Task: estimate the r2SCAN meta-GGA result for the (11-20) surface of Mg4IrPtIn2 (space group P-6m2) (9.2 Å film).
Answer: WF 4.24 eV

Q: What does DFT-LDA give for Ga6S2SeTe3 (space group Cm, no. 8)?
A: The calculated minimum direct energy gap is 0.933 eV.

When CdSe (P63mc) is measured, the electron affinity is 4.95 eV (approximate value).
Q: What does DFT (PBEsol) give for the (001) surface plane of cadmium selenide (CdSe) (space group P42/mnm, no. 136) (4.3 Å film)?
A: The conduction band minimum below the vacuum level is 3.64 eV.

Task: estimate the DFT (PBEsol) result for CrZn4Ir4 (space group Cm).
Answer: density of states N(E) averaged over approximately EF ± 0.4 eV 0.674 states/eV per atom, spin polarization near the Fermi level 31.86 % and maximum atom-resolved spin moment 1.227 μ_B

Q: What does r2SCAN meta-GGA give for a neutral Ga-on-In antisite (next to 1 N) in As2Ga3In3N4 (space group Cm, no. 8) (36-atom cell, from the pure elements)?
A: The E_form is -0.95 eV.

Task: estimate the r2SCAN meta-GGA result for the (110) surface plane of TaRhCoZn intermetallic (space group F-43m, no. 216) (6.4 Å film) (remark: doubtful: it includes the strain energy of another functional's geometry).
Answer: surface energy γ 2.34 J/m2

Task: estimate the DFT (PBEsol) result for the (110) surface of MoNi2Zn (space group P4/mmm) (7.4 Å film).
Answer: surface energy γ 2.48 J/m2

Q: What does MACE-MPA-0 (machine-learned potential) give for As12Cd3Ge5SnZn3 (space group P1, no. 1)?
A: The incompressibility is 57 GPa.